{"formula": "Ca₂Ge", "sg": "Pnma", "xc": "DFT (r2SCAN)", "high-frequency dielectric constant ε∞": 12.8, "ionic dielectric constant ε_ion": 11.7, "RI": 3.58, "optical birefringence": 0.189, "reflectivity below the band gap": 0.317, "clamped-ion polarisability [Å³ per formula unit]": 15.9}
{"formula": "CrHgO₄", "sg": "Cmcm", "xc": "DFT (r2SCAN)", "high-frequency dielectric constant ε∞": 4.66, "ionic dielectric constant ε_ion": 5.71, "RI": 2.16, "optical birefringence": 0.200, "reflectivity below the band gap": 0.135, "clamped-ion polarisability [Å³ per formula unit]": 11.8}
{"formula": "RhLa₃O₆", "sg": "R3̄", "xc": "hybrid DFT (HSE06)", "high-frequency dielectric constant ε∞": 4.59, "RI": 2.14, "optical birefringence": 0.110, "reflectivity below the band gap": 0.132, "clamped-ion polarisability [Å³ per formula unit]": 20.2}
{"formula": "Sr₂VO₇P", "sg": "Cm", "xc": "DFT (r2SCAN)", "high-frequency dielectric constant ε∞": 2.94, "ionic dielectric constant ε_ion": 4.74, "RI": 1.71, "optical birefringence": 0.039, "reflectivity below the band gap": 0.069, "clamped-ion polarisability [Å³ per formula unit]": 16.1}
{"formula": "NaP", "sg": "P212121", "xc": "hybrid DFT (HSE06)", "high-frequency dielectric constant ε∞": 6.64, "RI": 2.58, "optical birefringence": 0.509, "reflectivity below the band gap": 0.194, "clamped-ion polarisability [Å³ per formula unit]": 6.63}
{"formula": "Sr3Ga3NbSi2O14", "sg": "P321", "xc": "DFT (r2SCAN)", "high-frequency dielectric constant ε∞": 3.30, "ionic dielectric constant ε_ion": 11.1, "RI": 1.82, "optical birefringence": 0.075, "reflectivity below the band gap": 0.084, "clamped-ion polarisability [Å³ per formula unit]": 31.4}
{"formula": "GaTe", "sg": "R3̄m", "xc": "r²SCAN and r²SCAN+rVV10", "high-frequency dielectric constant ε∞": 8.65, "ionic dielectric constant ε_ion": 1.83, "RI": 2.94, "optical birefringence": 0.359, "reflectivity below the band gap": 0.243, "clamped-ion polarisability [Å³ per formula unit]": 10.4, "measured": "GaTe (C2/m): electronic permittivity = 6.2"}
{"formula": "Cd4TeSe2S", "sg": "I-42m", "xc": "r²SCAN and r²SCAN+rVV10", "high-frequency dielectric constant ε∞": 6.57, "ionic dielectric constant ε_ion": 3.43, "RI": 2.56, "optical birefringence": 0.012, "reflectivity below the band gap": 0.193, "clamped-ion polarisability [Å³ per formula unit]": 35.9}
{"formula": "GaBa₂AsO", "sg": "P2₁/m", "xc": "r²SCAN and r²SCAN+rVV10", "high-frequency dielectric constant ε∞": 10.4, "ionic dielectric constant ε_ion": 13.3, "RI": 3.22, "optical birefringence": 0.606, "reflectivity below the band gap": 0.277, "clamped-ion polarisability [Å³ per formula unit]": 24.3}
{"formula": "Sn₂K₂O₃", "sg": "I2₁3", "xc": "DFT (r2SCAN)", "high-frequency dielectric constant ε∞": 4.58, "ionic dielectric constant ε_ion": 4.27, "RI": 2.14, "optical birefringence": 0.000, "reflectivity below the band gap": 0.132, "clamped-ion polarisability [Å³ per formula unit]": 19.0}
{"formula": "monoclinic CuF₂", "sg": "P2₁/c", "xc": "r²SCAN and HSE06", "high-frequency dielectric constant ε∞": 2.51, "ionic dielectric constant ε_ion": 2.87, "RI": 1.58, "optical birefringence": 0.097, "reflectivity below the band gap": 0.051, "clamped-ion polarisability [Å³ per formula unit]": 2.75}
{"formula": "BaTa₂O₁₁As₂", "sg": "R3̄m", "xc": "hybrid DFT (HSE06)", "high-frequency dielectric constant ε∞": 3.39, "RI": 1.84, "optical birefringence": 0.067, "reflectivity below the band gap": 0.088, "clamped-ion polarisability [Å³ per formula unit]": 26.3}
{"formula": "CdMgTe₂", "sg": "R3m", "xc": "hybrid DFT (HSE06)", "high-frequency dielectric constant ε∞": 5.91, "RI": 2.43, "optical birefringence": 0.016, "reflectivity below the band gap": 0.174, "clamped-ion polarisability [Å³ per formula unit]": 20.1}
{"formula": "Mo₂Cs₃O₆F₃", "sg": "P6₃/mmc", "xc": "DFT (r2SCAN)", "high-frequency dielectric constant ε∞": 2.68, "ionic dielectric constant ε_ion": 4.11, "RI": 1.64, "optical birefringence": 0.075, "reflectivity below the band gap": 0.059, "clamped-ion polarisability [Å³ per formula unit]": 23.4}
{"formula": "LaBiO4", "sg": "I41/a", "xc": "DFT (r2SCAN)", "high-frequency dielectric constant ε∞": 5.02, "ionic dielectric constant ε_ion": 30.9, "RI": 2.24, "optical birefringence": 0.041, "reflectivity below the band gap": 0.147, "clamped-ion polarisability [Å³ per formula unit]": 12.3}
{"formula": "HfTe₃O₈", "sg": "Ia3̄", "xc": "DFT (r2SCAN)", "remark": "has imaginary modes", "high-frequency dielectric constant ε∞": 4.27, "RI": 2.07, "optical birefringence": 0.000, "reflectivity below the band gap": 0.121, "clamped-ion polarisability [Å³ per formula unit]": 22.8, "highest polar LO phonon frequency [1/cm]": 817}
{"formula": "LaZrF7", "sg": "P21", "xc": "DFT (r2SCAN)", "high-frequency dielectric constant ε∞": 2.21, "ionic dielectric constant ε_ion": 5.87, "RI": 1.49, "optical birefringence": 0.009, "reflectivity below the band gap": 0.038, "clamped-ion polarisability [Å³ per formula unit]": 10.8}
{"formula": "ScNi₂BiO₆", "sg": "R3", "xc": "r²SCAN+U and HSE06", "high-frequency dielectric constant ε∞": 4.96, "ionic dielectric constant ε_ion": 8.40, "RI": 2.23, "optical birefringence": 0.053, "reflectivity below the band gap": 0.145, "clamped-ion polarisability [Å³ per formula unit]": 15.4}
{"formula": "Ca4BiPO", "sg": "I4mm", "xc": "hybrid DFT (HSE06)", "high-frequency dielectric constant ε∞": 7.24, "RI": 2.69, "optical birefringence": 0.091, "reflectivity below the band gap": 0.210, "clamped-ion polarisability [Å³ per formula unit]": 27.5}
{"formula": "BaAgAuS2", "sg": "Cmme", "xc": "hybrid DFT (HSE06)", "high-frequency dielectric constant ε∞": 6.79, "RI": 2.61, "optical birefringence": 0.149, "reflectivity below the band gap": 0.198, "clamped-ion polarisability [Å³ per formula unit]": 18.4}
{"formula": "PdSrP₂O₇", "sg": "Imma", "xc": "hybrid DFT (HSE06)", "high-frequency dielectric constant ε∞": 2.99, "RI": 1.73, "optical birefringence": 0.050, "reflectivity below the band gap": 0.071, "clamped-ion polarisability [Å³ per formula unit]": 14.2}
{"formula": "AgCNH₂S₂", "sg": "I4̄2d", "xc": "DFT (r2SCAN)", "high-frequency dielectric constant ε∞": 5.03, "ionic dielectric constant ε_ion": 3.64, "RI": 2.24, "optical birefringence": 0.126, "reflectivity below the band gap": 0.147, "clamped-ion polarisability [Å³ per formula unit]": 13.4}
{"formula": "GaScO₃", "sg": "P6₃cm", "xc": "hybrid DFT (HSE06)", "high-frequency dielectric constant ε∞": 3.88, "RI": 1.97, "optical birefringence": 0.010, "reflectivity below the band gap": 0.106, "clamped-ion polarisability [Å³ per formula unit]": 6.35}
{"formula": "Ti₂SrO₅", "sg": "C2", "xc": "hybrid DFT (HSE06)", "high-frequency dielectric constant ε∞": 4.42, "RI": 2.10, "optical birefringence": 0.078, "reflectivity below the band gap": 0.126, "clamped-ion polarisability [Å³ per formula unit]": 12.4}
{"formula": "UCdBa₂O₆", "sg": "Fm3̄m", "xc": "DFT (r2SCAN)", "remark": "has imaginary modes", "high-frequency dielectric constant ε∞": 4.34, "RI": 2.08, "optical birefringence": 0.000, "reflectivity below the band gap": 0.124, "clamped-ion polarisability [Å³ per formula unit]": 20.4, "highest polar LO phonon frequency [1/cm]": 691}
{"formula": "AlIn₇Sb₈", "sg": "F4̄3m", "xc": "r²SCAN and r²SCAN+rVV10", "high-frequency dielectric constant ε∞": 14.4, "ionic dielectric constant ε_ion": 1.93, "RI": 3.80, "optical birefringence": 0.000, "reflectivity below the band gap": 0.340, "clamped-ion polarisability [Å³ per formula unit]": 106}
{"formula": "Y₄GeO₈", "sg": "Pnma", "xc": "hybrid DFT (HSE06)", "high-frequency dielectric constant ε∞": 3.58, "RI": 1.89, "optical birefringence": 0.058, "reflectivity below the band gap": 0.095, "clamped-ion polarisability [Å³ per formula unit]": 19.4, "measured": "Y4GeO8 (phase not stated): refractive index = 1.887"}
{"formula": "ZnSeO₃", "sg": "Pnma", "xc": "DFT (r2SCAN)", "high-frequency dielectric constant ε∞": 4.17, "ionic dielectric constant ε_ion": 11.2, "RI": 2.04, "optical birefringence": 0.145, "reflectivity below the band gap": 0.117, "clamped-ion polarisability [Å³ per formula unit]": 7.03}
{"formula": "AgYBaSe₃", "sg": "Cmcm", "xc": "r²SCAN and r²SCAN+rVV10", "high-frequency dielectric constant ε∞": 6.58, "ionic dielectric constant ε_ion": 8.55, "RI": 2.57, "optical birefringence": 0.137, "reflectivity below the band gap": 0.193, "clamped-ion polarisability [Å³ per formula unit]": 24.9}
{"formula": "MnP2O8", "sg": "C2/c", "xc": "hybrid DFT (HSE06)", "high-frequency dielectric constant ε∞": 3.45, "RI": 1.86, "optical birefringence": 0.215, "reflectivity below the band gap": 0.090, "clamped-ion polarisability [Å³ per formula unit]": 14.6}
{"formula": "AlInAs₂", "sg": "R3m", "xc": "r²SCAN and r²SCAN+rVV10", "high-frequency dielectric constant ε∞": 9.81, "ionic dielectric constant ε_ion": 2.39, "RI": 3.13, "optical birefringence": 0.021, "reflectivity below the band gap": 0.266, "clamped-ion polarisability [Å³ per formula unit]": 18.0}
{"formula": "CsScSe₂O₆", "sg": "Pnma", "xc": "hybrid DFT (HSE06)", "high-frequency dielectric constant ε∞": 3.02, "RI": 1.74, "optical birefringence": 0.146, "reflectivity below the band gap": 0.073, "clamped-ion polarisability [Å³ per formula unit]": 16.7}